Formula & Case & Method & Remark & Result \\
\hline
B-Y co-doped wurtzite AlN with 4.17% B and 4.17% Y on the cation sites & stress-free, single Al44B2Y2N48 special quasirandom structure, collective polarization reversal through the hexagonal-BN-like intermediate & DFT-LDA & not checked against measurements & barrier height for polarization switching 226.2 meV per formula unit; energy difference between the reversed and initial states at fixed dopant positions -4.0 meV per formula unit \\
polar orthorhombic (Pca21) HfO2 with Lu on 6.25% of the cation sites and compensating vacancies on 1.56% of the O sites & (111) layer, +2% biaxial strain, one quasi-random Hf30Lu2O63 structure, lowest polarization-inversion path found with no constraint on the path, 32 formula units & r²SCAN+rVV10 & not checked against measurements; the path passes a structure below both polar states & barrier height for polarization switching 29.2 meV per formula unit \\
Al- and H-doped o-ZrO2 (Pca2₁), Al on 6.25% of cation sites and H on 3.12% of anion sites & fully relaxed, one Zr30Al2O62H2 SQS, uniform switching through the tetragonal P4_2/nmc structure & DFT-LDA & not checked against measurements & barrier height for polarization switching 45.1 meV per formula unit; energy difference between the reversed and initial states at fixed dopant positions 34.4 meV per formula unit; P_s = ΔP/2 along the c axis 51.9 μC/cm2 \\
polar orthorhombic (Pca21) Hf0.5Zr0.5O2 with Ag on 6.25% of the cation sites and compensating vacancies on 4.69% of the O sites & 0 GPa, one Hf15Zr15Ag2O61 quasirandom supercell, spatially uniform +P to −P switching, cross-plane oxygen motion through Pbcm & r²SCAN+rVV10 & not checked against measurements & barrier height for polarization switching 171.6 meV per formula unit; energy difference between the reversed and initial states at fixed dopant positions 19.2 meV per formula unit; P_s = ΔP/2 along the c axis 65.9 μC/cm2 \\
polar Pca2₁ phase of ZrO2 with 12.5 cat.% La and 6.25 cat.% W & fully relaxed, one Zr26La4W2O64 SQS, uniform switching through the tetragonal P4_2/nmc structure & GGA-PBEsol & not checked against measurements; probably an upper bound; the tetragonal structure is distorted & barrier height for polarization switching 8.4 meV per formula unit \\
Zn-Zr co-doped wurtzite GaN with 8.33% Zn and 8.33% Zr on the cation sites & (0001)-oriented film at +2% epitaxial strain, biaxial, one Ga40Zn4Zr4N48 special quasirandom structure, uniform switching through the hexagonal layered (h-BN-type) phase & HSE06 on r²SCAN+rVV10 geometries & not checked against measurements & barrier height for polarization switching 363.3 meV per formula unit \\
anion-doped polar o-ZrO2 with 3.12% of the anion sites occupied by N and 1.56% of the O sites vacant as charge compensation & Zr32O61N2 supercell of a (001) film at +2% biaxial strain, uniform switching path through Pbcm with oxygen crossing the cation planes & DFT-LDA & not checked against measurements & barrier height for polarization switching 147.7 meV per formula unit; energy difference between the reversed and initial states at fixed dopant positions 16.5 meV per formula unit; P_s = ΔP/2 along the c axis 67.3 μC/cm2 \\
wurtzite ZnO with Na on 8.33% of the cation sites and Y on 8.33% of the cation sites & stress-free, one quasi-random Zn40Na4Y4O48 cell, uniform polarization reversal through the layered hexagonal structure & DFT-LDA & not checked against measurements & barrier height for polarization switching 71.6 meV per formula unit; energy difference between the reversed and initial states at fixed dopant positions 1.7 meV per formula unit; P_s = ΔP/2 along the c axis 75.8 μC/cm2 \\
polar orthorhombic (Pca21) ZrO2 with La on 9.38% of the cation sites and V on 9.38% of the cation sites & stress-free, one quasi-random Zr26La3V3O64 cell, lowest unconstrained path found for polarization reversal in 32 formula units & GGA-PBEsol & not checked against measurements; the polar phase is strongly distorted & barrier height for polarization switching 19.2 meV per formula unit \\
polar HfO2 (Pca2_1, No. 29) with 12.5% Y occupancy of the cation positions, the dopants grouped on adjoining sites and 3.12% of the O positions left empty to compensate & crossing pathway (O through the cation planes, via Pbcm), uniform ferroelectric switching in a Hf28Y4O62 supercell at zero stress & r²SCAN & not checked against measurements & barrier height for polarization switching 188.7 meV per formula unit; energy difference between the reversed and initial states at fixed dopant positions 13.0 meV per formula unit; P_s = ΔP/2 along the c axis 71.4 μC/cm2 \\
polar orthorhombic (Pca21) Hf0.5Zr0.5O2 with La on 6.25% of the cation sites, Ce on 3.12% of the cation sites and compensating vacancies on 1.56% of the O sites & stress-free, one quasi-random Zr15Hf14La2CeO63 cell, uniform polarization reversal with the polar and spacer layers swapping roles & DFT-LDA & not checked against measurements & barrier height for polarization switching 38.1 meV per formula unit; energy difference between the reversed and initial states at fixed dopant positions 19.0 meV per formula unit; P_s = ΔP/2 along the c axis 46.6 μC/cm2 \\
V- and N-doped o-ZrO2 (Pca2₁), V on 12.5% of cation sites and N on 6.25% of anion sites & zero stress, one Zr28V4O60N4 SQS supercell, best unconstrained minimum-energy path found for switching 32 f.u. & r²SCAN & not checked against measurements; the polar phase is strongly distorted; a more distorted form of the stress-free polar phase is lower; its saddle is one of uniform reversal & barrier height for polarization switching 19.2 meV per formula unit \\
wurtzite AlN co-doped with 12.5% Mg and 12.5% Hf on the cation sublattice, with the dopants restricted to every other basal plane & σ = 0, Al36Mg6Hf6N48 cell, lowest unconstrained +P → −P path found for 48 f.u. & HSE06 on r²SCAN+rVV10 geometries & not checked against measurements & barrier height for polarization switching 72.2 meV per formula unit \\
polar orthorhombic (Pca21) Hf0.5Zr0.5O2 with Sc on 12.5% of the cation sites and compensating vacancies on 3.12% of the O sites & (001) layer, -2% biaxial strain, one quasi-random Hf14Zr14Sc4O62 structure, lowest polarization-inversion path found with no constraint on the path, 32 formula units & r²SCAN & not checked against measurements; the polar phase is strongly distorted & barrier height for polarization switching 22.1 meV per formula unit \\
Na-Sc co-doped wurtzite ZnO with 8.33% Na and 8.33% Sc on the cation sites & stress-free, single Zn40Na4Sc4O48 special quasirandom structure, collective polarization reversal through the hexagonal-BN-like intermediate & r²SCAN+rVV10 & not checked against measurements & barrier height for polarization switching 48.7 meV per formula unit; energy difference between the reversed and initial states at fixed dopant positions 8.9 meV per formula unit; P_s = ΔP/2 along the c axis 75.7 μC/cm2 \\
Zn-Ti co-doped wurtzite AlN with 8.33% Zn and 8.33% Ti on the cation sites & (0001) layer, +3% biaxial strain, one quasi-random Al40Zn4Ti4N48 structure, lowest polarization-inversion path found with no constraint on the path, 48 formula units & GGA-PBEsol & not checked against measurements & barrier height for polarization switching 65.0 meV per formula unit \\
Sr-Zr co-doped wurtzite GaN with 4.17% Sr and 4.17% Zr on the cation sites & zero stress, one Ga44Sr2Zr2N48 SQS supercell, best unconstrained minimum-energy path found for switching 48 f.u. & r²SCAN+rVV10 & not checked against measurements & barrier height for polarization switching 103.0 meV per formula unit \\
polar Pca2₁ phase of HfO2 with 3.12 cat.% Mg and 6.25 cat.% Ta & fully relaxed, one Hf29Ta2MgO64 SQS, uniform switching through the tetragonal P4_2/nmc structure & r²SCAN+rVV10 & not checked against measurements & barrier height for polarization switching 79.3 meV per formula unit; energy difference between the reversed and initial states at fixed dopant positions -1.5 meV per formula unit; P_s = ΔP/2 along the c axis 54.0 μC/cm2 \\
polar Pca2₁ phase of Hf0.75Zr0.25O2 with 3.12 cat.% Ti & zero stress, one Hf23Zr8TiO64 SQS supercell, best unconstrained minimum-energy path found for switching 32 f.u. & r²SCAN & not checked against measurements & barrier height for polarization switching 62.3 meV per formula unit \\
wurtzite ZnO containing 8.33 at.% calcium relative to total cations & (0001) layer, +1% biaxial strain, one quasi-random Zn44Ca4O48 structure, lowest polarization-inversion path found with no constraint on the path, 48 formula units & r²SCAN+rVV10 & not checked against measurements & barrier height for polarization switching 54.5 meV per formula unit \\
polar orthorhombic (Pca21) ZrO2 with S on 3.12% of the anion sites & stress-free, Zr32O62S2 cell, uniform polarization reversal with the polar and spacer layers swapping roles & HSE06 on r²SCAN+rVV10 geometries & not checked against measurements & barrier height for polarization switching 66.1 meV per formula unit \\
wurtzite ZnS containing 4.17 at.% calcium relative to total cations & stress-free, single Zn46Ca2S48 special quasirandom structure, collective polarization reversal through the hexagonal-BN-like intermediate & r²SCAN+rVV10 & not checked against measurements & barrier height for polarization switching 317.8 meV per formula unit; energy difference between the reversed and initial states at fixed dopant positions 0.0 meV per formula unit; P_s = ΔP/2 along the c axis 62.9 μC/cm2 \\
non-centrosymmetric orthorhombic Pca21 Hf0.5Zr0.5O2 co-substituted with N on 1.56% of the anion positions and F on 1.56% of the anion positions & at zero stress, one Hf16Zr16O62NF SQS realization, spatially uniform switching, roles of polar and spacer layers exchanged & GGA-PBEsol & not checked against measurements; another path to the same state is lower & barrier height for polarization switching 106.3 meV per formula unit \\
polar orthorhombic (Pca21) Hf0.5Zr0.5O2 with Gd on 6.25% of the cation sites and compensating vacancies on 1.56% of the O sites & (001) layer, +2% biaxial strain, one quasi-random Hf15Zr15Gd2O63 structure, lowest polarization-inversion path found with no constraint on the path, 32 formula units & r²SCAN+rVV10 & not checked against measurements; the path passes a structure below both polar states; may be too low; its saddle is one of uniform reversal & barrier height for polarization switching 13.1 meV per formula unit \\